Computed values

| Formula | Space group | Theory | Hyperbolic bandwidth [eV] | Mean imaginary part of the interband dielectric function from 800 to 2500 nm |
|---|---|---|---|---|
| SrMg2ZnSi | I4mm, tetragonal | DFT (r2SCAN) | 0.00 | 10 |